Calculated properties

crystal  space group  system  method  remark  result
Fr₅AuBr₄  No. 139  -  HSE06 hybrid DFT  -  lattice parameter along the a axis 5.307 angstrom; length of lattice vector c 37.53 angstrom; ρ 5.126 g cm⁻³; nearest-neighbor distance averaged over all atoms 3.749 angstrom; minimum distance between any two atoms 3.747 angstrom
Ga₂NP  No. 1  -  HSE06 hybrid DFT  -  lattice parameter along the a axis 3.519 angstrom; unit-cell edge length b 6.062 angstrom; length of lattice vector c 6.119 angstrom; ρ 4.988 g cm⁻³; nearest-neighbor distance averaged over all atoms 2.060 angstrom; mean Ga NN distance 1.992 angstrom
Y₂IrRh₃Ge₄  No. 21  Si incorporated on the Ge sublattice (next to 1 Ge and 4 Rh), 1 out of 12  r2SCAN meta-GGA  -  lattice parameter along the a axis 5.811 angstrom; unit-cell edge length b 5.813 angstrom; length of lattice vector c 10.27 angstrom; doped-site bond distance d_avg, averaged over the 5 nearest neighbours 2.387 angstrom; change in cell volume per atom -0.557 %
BaNi₂P₂O₈  No. 148  Ge incorporated on the P sublattice, 1 out of 8  DFT (PBEsol)  not the ground state  lattice parameter along the a axis 4.785 angstrom; length of lattice vector c 23.35 angstrom; doped-site bond distance d_avg, averaged over the 4 nearest neighbours 1.772 angstrom; change in cell volume per atom 1.106 %
tetragonal thallium monosulfide  No. 140  Ge incorporated on the Tl sublattice (4-fold site), 1 out of 16  r2SCAN meta-GGA  -  lattice parameter along the a axis 7.860 angstrom; length of lattice vector c 6.870 angstrom; doped-site bond distance d_avg, averaged over the 4 nearest neighbours 2.244 angstrom; change in cell volume per atom -0.662 %
SiWO5  C2/c  V substituting for Si, 1 in 4  DFT (PBEsol)  -  lattice parameter along the a axis 7.442 angstrom; unit-cell edge length b 7.711 angstrom; length of lattice vector c 7.355 angstrom; doped-site bond distance d_avg, averaged over the 4 nearest neighbours 1.717 angstrom; change in cell volume per atom 3.283 %
In₃Ga₂AlAs₆  No. 1  -  r2SCAN meta-GGA  -  lattice parameter along the a axis 5.874 angstrom; unit-cell edge length b 7.227 angstrom; length of lattice vector c 8.333 angstrom
Hf3Si2  P4/mbm  Nb substituting for Hf (6-fold site), 4.17% Nb  r2SCAN meta-GGA  -  lattice parameter along the a axis 6.993 angstrom; length of lattice vector c 3.645 angstrom; doped-site bond distance d_avg, averaged over the 6 nearest neighbours 2.734 angstrom; change in cell volume per atom -0.619 %